DFT results

Q: What does r2SCAN+rVV10//rev-vdW-DF2 give for CH3 loss from Si(CH3)2(OC(CH3)(CHC(CH3)(O)))* to give Si(CH3)(OC(CH3)(CHC(CH3)(O)))* and CH3* on Pt(111) (remark: not checked against measurements)?
A: The reaction energy relative to isolated adsorbed species, without coadsorbate interactions is -0.67 eV.

Task: estimate the r2SCAN+rVV10 result for a tetragonal PbTiO3(001) thin film (space group P4mm) with platinum (001) top and bottom electrodes shorted together (17 cation planes thick, ending in TiO2, fcc Pt strained to fit the film, abrupt single-domain model, with Al in place of all the outermost cations at its top interface, polarized toward the top interface, reached by spontaneous reversal from the opposite polarity, at the interface that the polarization points toward) (remark: not checked against measurements; the film reconstructed here).
Answer: distance between the film's outermost cation plane and the first electrode plane 2.19 angstrom, corrugation of the electrode plane nearest the film 0.00 angstrom, areal charge density σ of the nearer electrode half from Bader analysis -0.43 e/nm², average Bader charge of the film's outermost O atoms -1.40 e and maximum height of the film's O atoms above its outermost cation plane -0.05 angstrom

Task: estimate the r2SCAN with semicore states result for an O atom (bonded to 2 In and 1 Ga at 1.84 to 2.10 Å) in amorphous indium gallium zinc oxide with an atomic ratio of In:Ga:Zn = 3:2:1 (defect-free, quenched sample 4) (remark: such values missed their lab check; a learned potential made the glass; the sign means little, as η is near 1).
Answer: ¹⁷O NMR quadrupolar coupling parameter C_Q 4.52 MHz

Q: What does LC-ωPBE-D3(BJ)/SMD//B3LYP-D4 give for the aqueous cleavage of the Hf-N bond of Hf(OH)3-NHHf(OH)3 (a cluster model of the oxidised surface of a nitride of Hf) by OH⁻ (3 further explicit waters, etchant at 1 mol/L, hydrolysis) (remark: this method missed its lab check; the change with temperature is unreliable; the metal has fewer neighbors than in many solids, so may react far more easily than its film; the metal may hold too few waters; ωB97M-V's barriers on metals are below measured ones; forms with a further bridge, which can be much lower, were left out)?
A: The base-10 logarithm of the per-bond Eyring rate in s⁻¹ at 80 °C and an etchant concentration of 1 mol L⁻¹ is 3.4.

Task: estimate the LAK with a full core hole on r2SCAN geometries result for an O atom (of a hydroxyl; neighbours Zn at 2.06 Å (which has 4 O), In at 2.28 Å (5 O), In at 2.38 Å (5 O); H at 0.981 Å; 0.98 Å from the defect) at interstitial H (charge +1; as a hydroxyl; nearest metals Zn at 2.4 Å, In at 2.7 Å, In at 2.7 Å, Zn at 2.9 Å and Zn at 3.0 Å) in amorphous indium gallium zinc oxide with an atomic ratio of In:Ga:Zn = 2:1:3 (1 eV broadening, energy scale calibrated to ZnO's measured peak) (remark: such values missed their lab check; a learned potential made the glass).
Answer: X-ray absorption onset E_onset at the O K edge (0.25 Mb criterion) 533.49 eV, O K-edge XAS intensity-weighted average energy (IWAE, 528–548 eV) 539.06 eV, O K-edge XANES peak energy (peak 1 of 2) 535.2 eV and energy position of oxygen K-edge XANES peak 2 of 2 538.0 eV

Task: estimate the r2SCAN + T-matrix and Boltzmann transport result for aluminum on the zinc site in GaInO4Zn in #160 (ordered model, charge +1, no free-carrier scattering, 1e20 defects/cm³) (remark: this method missed its lab check on dopants that give free carriers; the real, disordered material conducts heat much less well).
Answer: avg. phonon-defect scattering rate (ΔM only, f = 1.5 THz) 0.17 ns⁻¹

Task: estimate the r2SCAN ΔSCF result for an O atom (neighbours In at 2.06 Å (which has 6 O), In at 2.06 Å (7 O), In at 2.08 Å (6 O)) in amorphous In-Ga-O with In:Ga = 2:1 (defect-free, quenched sample 7) (remark: not checked against measurements; a learned potential made the glass).
Answer: O 1s XPS binding energy shift vs. the mean over O atoms in the defect-free film -0.55 eV

Q: What does B3LYP-D4/C-PCM give for the second transition state in the aqueous cleavage of the Si-O bond of Si(OSiH3)2(OH)-OH (a cluster model of SiO2) by HF with HCl (3 further explicit waters, etchant at 1 mol/L, its parts already together, associative path; at this point: Si-O breaks)?
A: The length of the Si–O bond to the leaving group is 2.299 angstrom and the unsigned wavenumber of the imaginary mode is 134 cm^-1.

Q: What does transition-state theory on r2SCAN+rVV10 give for one NH3 molecule in organosilicate glass (SiCOH) with CH3/Si = 1/3 (Si30C10O55H30 model) (at one cell's bottleneck, centred 1.11 Å from the nearest atom of the undisturbed glass, closest contact H to H 2.08 Å) (remark: not checked against measurements; the glass is a bond-switching model; a lower path may be missing; the top is approximate, as no saddle converged; uncertain by an order of magnitude or more; a real film may be far more permeable)?
A: The log₁₀ gas permeability in mol·m/(m²·s·Pa), that cell, dilute limit, 200 °C is -17.9 and the log₁₀ gas permeability in mol·m/(m²·s·Pa), that cell, dilute limit, 400 °C is -16.9.

Q: What does harmonic transition-state theory on rev-vdW-DF2 give for H elimination from adsorbed SiH4 to adsorbed SiH3 on Si-terminated PtSi(011) (lattice axes b < a < c) carrying 10.1 F/nm² (1.58 nm² cell) (remark: this method missed its lab check on clean surfaces' barriers; the surface itself rearranges; the layer rearranges into a lower form than its reference; an adsorbed state may be short-lived; it may split as it lands; the layer has a lower arrangement that the search missed; counts from the reactant's rearranged layer; the top may be too high, as its layer is in a higher form than the reactant's; may include a further rebuilding of the surface; the barrier may be too low, as DFT didn't follow the whole path)?
A: The log10(kf/s⁻¹) at 200 °C is 1.2, the log10(kf/s⁻¹) at 300 °C is 2.7 and the log10(kf/s⁻¹) at 400 °C is 3.8.

Task: estimate the LAK + Landauer transport result for the fcc Rh Σ7(321)[-111] symmetric tilt GB with Sn solute (substituting for Rh, 1.23 solute atoms per nm²) (remark: the same calculation in r2SCAN missed its lab check on pure metals' clean boundaries; may not be converged).
Answer: change in specific resistance relative to the clean grain boundary 0.028 fΩ m², RA product 0.522 fΩ m², R̄ 54.9 % and area-normalized Landauer conductance 1.050 ×10¹⁵ S/m²

Q: What does HSE give for Pt on Al's site in α-Al2O3 in R-3c (net spin 1 μB at charge +2 and 0 μB at charge +1) (remark: such barriers missed their lab check, and real ones can be far lower)?
A: The classical h⁺ capture barrier (CCD curve crossing, q_initial = +1) is 0.18 eV.